Simulation summary

Compound	Symmetry	Theory	Remark	Energy of mixing from AlAs and AlSb in the Fm-3m structure [meV/atom]
Al4Sb3As	Pm-3m	OFR2	doubtful: the cell and its end members may not have kept one structure	45.42